Simulation summary

Calculations on S4 Te1 Zn5 (I-4m2, #119) with Stillinger-Weber (force field) yield a min. optical phonon freq. at Γ (imag. as negative) of 52.03 1/cm.